{"compound": "aqueous cleavage of the Si-Cl bond of Si(SiH3)3-Cl (a cluster model of silicon after a halogen's etch) by HO2⁻ (keeping its O-O bond)", "system": "3 further explicit waters, etchant at 1 mol/L, associative path", "method": "r2SCAN-D4/SMD//B3LYP-D4", "remark": "this method missed its lab check", "ΔG of the adduct intermediate with respect to the separate reactants at 25 °C [kJ/mol]": -52.3}
{"compound": "breaking of the Ti-O bond in a cluster model of TiO2, Ti(OH)3-OTi(OH)3, on reaction with NH3 in the aqueous phase", "system": "3 further explicit waters, etchant at 1 mol/L, a path on which the metal first binds the new group", "method": "ωB97M-V/SMD//B3LYP-D4", "remark": "this method missed its lab check; includes the metal's uptake of water; the metal may hold too few waters; forms with a further bridge, which can be much lower, were left out", "intermediate free energy referenced to the free reactants (bond not yet broken, entering group other than water bonded to the metal, 25 °C) [kJ/mol]": -0.5, "ΔG‡(TS2) with respect to the separated reactants for Ti–O bond scission at 25 °C [kJ/mol]": 31.7, "Gibbs free energy change from the separated reactants to the product complex at 25 °C [kJ/mol]": 30.7}
{"compound": "aqueous cleavage of the Si-O bond of Si(OH)3-OAl(OH)3⁻ (a cluster model of a silicate of Al) by acid hydrolysis with H3O⁺", "system": "3 further explicit waters, etchant at 1 mol/L, associative path", "method": "LC-ωPBE-D3(BJ)/SMD//B3LYP-D4", "remark": "this method missed its lab check; includes the metal's uptake of water; the metal may hold too few waters; forms with a further bridge, which can be much lower, were left out", "ΔG of the adduct intermediate with respect to the separate reactants at 25 °C [kJ/mol]": 51.0, "Gibbs free energy ΔG at 25 °C of the second transition state, involving cleavage of the Si–O bond and 2 hydrogen transfers, referenced to infinitely separated reactants [kJ/mol]": 62.2, "Gibbs free energy change from the separated reactants to the product complex at 25 °C [kJ/mol]": 4.8}
{"compound": "the aqueous cleavage of the Si-Si bond of SiH2(SiH3)-SiH3 (a cluster model of silicon) by HF", "system": "1 further explicit water, etchant at 1 mol/L, associative path", "method": "PBE0-D3(BJ)/SMD//B3LYP-D4", "remark": "this method missed its lab check; a structure keeps a stray imaginary mode", "ΔG of the adduct intermediate with respect to the separate reactants at 25 °C [kJ/mol]": 138.5}
{"compound": "breaking of the Y-O bond in a cluster model of Y2O3, YCl2(H2O)-OY(OH)2(H2O), on reaction with HF in the aqueous phase", "system": "3 further explicit waters, etchant at 1 mol/L, a path on which the metal first binds the new group", "method": "LC-ωPBE-D3(BJ)/SMD//B3LYP-D4", "remark": "this method missed its lab check; includes the metal's uptake of water; the metal may hold too few waters; forms with a further bridge, which can be much lower, were left out", "intermediate free energy referenced to the free reactants (bond not yet broken, entering group other than water bonded to the metal, 25 °C) [kJ/mol]": -148.8, "ΔG‡(TS2) with respect to the separated reactants for Y–O bond scission at 25 °C [kJ/mol]": -99.0, "Gibbs free energy change from the separated reactants to the product complex at 25 °C [kJ/mol]": -114.8}